Within PBEsol on r²SCAN+rVV10 geometries, a free-standing HfO2 slab (parent phase: monoclinic P21/c, orientation: (011), cation layers: 8) (double-sided H2O adsorption, 2 per side per 37 Å² cell) (remark: not checked against measurements) is found to have an energy relative to the bulk monoclinic (P21/c) phase and free H2O at 0 K of 46.2 meV per cation. Within one-shot HSE06 on r²SCAN+rVV10 orbitals and geometries, an unsupported (112) nanosheet comprising 8 cationic layers of t-ZrO2 (P42/nmc) (top and bottom surfaces each with 3 H2O added per 37 Å², Miller indices of the 3.6 × 3.6 × 5.2 Å cell) (remark: not checked against measurements; it may have no barrier to the lower form; only metastable) is found to have an energy relative to the bulk monoclinic (P21/c) phase and free H2O at 0 K of 35.7 meV per cation.